orthorhombic TiPdSi (Pnma) was studied in DFT-r2SCAN (remark: metallic, and in good metals electrons carry most of the heat), where its bulk over shear modulus equals 1.90, its longitudinal sound speed equals 6.66 km/s, its transverse sound speed equals 3.71 km/s, its mean sound speed equals 4.13 km/s, its Debye temperature equals 502 K and its minimum lattice thermal conductivity equals 1.3 W/(m K).

monoclinic Ca3Ni4Sn2 (C2/m) was studied in DFT-r2SCAN, where its plasma frequency equals 3.60 eV, its rms Fermi velocity equals 4.14 ×10⁵ m/s, its resistivity times mean free path equals 17.7 ×10⁻¹⁶ Ω m², its lowest plasma frequency equals 1.80 eV, its highest plasma frequency equals 5.07 eV and its resistivity times mean free path along best axis equals 10.3 ×10⁻¹⁶ Ω m².

α-magnesium chloride was studied in r2SCAN+rVV10, where its hole mass (in the ab plane) equals 5.6 m_e and its hole mass (along c) equals 0.67 m_e.

orthorhombic Ga2SeS2 (Imm2) was studied in DFT-r2SCAN, where its field gradient Vzz (S) equals -10.5 ×10²¹ V/m², its field gradient's asymmetry (S) equals 0.01, its quadrupole coupling size (S) equals 17.6 MHz and its highest NQR line (S) equals 8.79 MHz.